Computed values

compound; space group; method; binding energy Eb between chains [meV/Å]
HfSnS3; Pnma; r²SCAN+rVV10; 395
Hf5S12Sn2; No. 12; r²SCAN+rVV10; 444
BHgO2; No. 2; r²SCAN+rVV10; 316